Compound	Symmetry	Method	Result
C₁₀H₆N₄O₄	P2₁/c, #14	r2SCAN+rVV10	mean Bader basin volume V_Bader of C 9.6 Å³; mean Bader basin volume V_Bader of H 5.6 Å³; mean Bader basin volume V_Bader of O 15.6 Å³; mean Bader basin volume V_Bader of N 11.2 Å³
SrSn₃O₄	P6̄2c, #190	r2SCAN	number of 5s electrons per tin atom in filled states 1.4; VBM-referenced center of mass of the occupied Sn 5s partial DOS -4.69 eV; number of 5p electrons per tin atom in filled states 1.4; VBM-referenced center of mass of the occupied Sn 5p partial DOS -3.12 eV; number of 2p electrons per oxygen atom in filled states 5.1; VBM-referenced center of mass of the occupied O 2p partial DOS -3.50 eV
MgHf₂O₅	Cmcm, #63	r2SCAN	bulk modulus B 161 GPa
La7PN5	Cmcm	r2SCAN	mean atomic volume 20.7 Å³ per atom
Mg3Rh2Zn4	C2/m	r2SCAN	elastic modulus c44 80.8 GPa; elastic modulus c55 39.5 GPa; elastic modulus c66 69.2 GPa; elastic modulus c15 24.4 GPa; elastic modulus c25 5.8 GPa; elastic modulus c35 -23.3 GPa
AgScCr₂O₈·2H₂O	P1̄, #2	r2SCAN	pressure coefficient of the band gap dE_g/dP -77.7 meV/GPa; computed V(dE_g/dV) 3.61 eV; computed change in the smallest direct energy gap per unit volumetric strain 3.90 eV; bulk modulus B 46.5 GPa
Rb₅BrCl₄	C2/m, #12	r2SCAN+rVV10	energy separation between the two highest valence bands 0.04 eV
MgCuAl	Fmmm, #69	r2SCAN	Drude plasma energy ħΩ_p 6.63 eV; Fermi velocity v_F (rms) 10.3 ×10⁵ m/s; bulk resistivity × electron mean free path 11.9 ×10⁻¹⁶ Ω m²; minimum plasma frequency 5.54 eV; ω_p,max 7.18 eV; best-axis ρλ 9.99 ×10⁻¹⁶ Ω m²
InCrSeF2	P4/mmm	r2SCAN	interband contribution to ε_2 at 0.5 eV 5.7; interband contribution to ε_2 at 0.75 eV 2.6; interband contribution to ε_2 at 1 eV 1.7; interband contribution to ε_2 at 1.25 eV 2.1; interband contribution to ε_2 at 1.5 eV 1.9; interband contribution to ε_2 at 2 eV 1.5
VW3Cr4	P4/mmm	r2SCAN	interband contribution to ε_2 at 0.5 eV 41; interband contribution to ε_2 at 0.75 eV 27; interband contribution to ε_2 at 1 eV 30; interband contribution to ε_2 at 1.25 eV 32; interband contribution to ε_2 at 1.5 eV 35; interband contribution to ε_2 at 2 eV 35
W3MoTe2Se2S4	P3m1	r2SCAN+rVV10	elastic modulus c11 203 GPa; elastic modulus c12 52.0 GPa; elastic modulus c13 11.2 GPa; elastic modulus c33 51.1 GPa; elastic modulus c44 16.5 GPa; elastic modulus c14 -0.1 GPa
LiPd₂AgH₂	Cmmm, #65	r2SCAN	Drude plasma energy ħΩ_p 5.77 eV; Fermi velocity v_F (rms) 9.73 ×10⁵ m/s; bulk resistivity × electron mean free path 14.8 ×10⁻¹⁶ Ω m²; minimum plasma frequency 5.26 eV; ω_p,max 6.18 eV; best-axis ρλ 13.0 ×10⁻¹⁶ Ω m²